palladium selenide Pd3Se4 (C2/m, monoclinic); rMS-RPBEl; density of states within about 0.2 eV of the Fermi level: 0.442 states/eV per atom
Mg4IrPtIn2 intermetallic (P-6m2, hexagonal), (11-20) slab, film 6.9 angstroms in thickness; DFT (PBEsol) (remark: doubtful); density of states within about 0.2 eV of the Fermi level: 0.600 states/eV per atom
lanthanum tin selenide LaSnSe (P4/nmm, tetragonal), (100) slab, film 16.7 angstroms in thickness; HSE12 (remark: doubtful); density of states within about 0.2 eV of the Fermi level: 0.253 states/eV per atom
Fe4PtNi intermetallic, (110) slab, roughly 8 angstroms thick, using the ordered phase's crystallographic axes; HSE06 hybrid DFT; density of states within about 0.2 eV of the Fermi level: 0.354 states/eV per atom; spin polarisation near the Fermi level: -50.40 %; largest spin moment on one atom: 3.387 μB
V5Ru6Zn intermetallic (Cmmm, orthorhombic), (010) slab, film 18.9 angstroms in thickness; HSE06 hybrid DFT; density of states within about 0.2 eV of the Fermi level: 0.636 states/eV per atom
TiVSn (I4/mmm), (001) surface, 21.4 Å film; DFT (PBEsol); density of states within about 0.2 eV of the Fermi level: 0.697 states/eV per atom
HfPt2Au intermetallic, (110) slab, approximately 12 Å thick; mBEEF; density of states within about 0.2 eV of the Fermi level: 0.335 states/eV per atom
yttrium copper silicide Y3Cu4Si2 (C2/m, monoclinic), (001) slab, film 23.0 angstroms in thickness; r2SCAN meta-GGA (remark: doubtful: the cells may differ in a second way, such as a distortion that only some of them made, so their differences needn't come from the stated change); density of states within about 0.2 eV of the Fermi level: 0.441 states/eV per atom
Mg3Y2Au4 intermetallic (P-3m1, trigonal), (10-10) slab, film 12.3 angstroms in thickness; r2SCAN meta-GGA (remark: doubtful: the cell's symmetry or starting geometry may have kept it from a lower structure); density of states within about 0.2 eV of the Fermi level: 0.534 states/eV per atom
Hf3Al2 intermetallic (P4_2/mnm, tetragonal), (100) slab, film 15.0 angstroms in thickness; DFT-LDA; density of states within about 0.2 eV of the Fermi level: 1.110 states/eV per atom
iridium monoboride (Pnma, orthorhombic); DFT-LDA; density of states within about 0.2 eV of the Fermi level: 0.118 states/eV per atom
Ru2RhAl3 (P4/mmm), (110) surface, 4.2 Å film; WC; density of states within about 0.2 eV of the Fermi level: 1.123 states/eV per atom
EuHg (Pm-3m), (110) surface, 8.1 Å film; HSE06 hybrid DFT (remark: doubtful); density of states within about 0.2 eV of the Fermi level: 0.701 states/eV per atom
BaPt2Zn2 intermetallic (I4/mmm, tetragonal); r2SCAN meta-GGA; density of states within about 0.2 eV of the Fermi level: 0.347 states/eV per atom
Y2Pt6Al intermetallic, (001) slab, thickness t ≈ 12 Å (ordered-cell indices), Pd substitution at the outermost Pt sites; AM05; density of states within about 0.2 eV of the Fermi level: 0.373 states/eV per atom
Sc2Hf2Co3 intermetallic (R-3m, rhombohedral), (10-11) slab, film 11.2 angstroms in thickness; OFR2; density of states within about 0.2 eV of the Fermi level: 0.667 states/eV per atom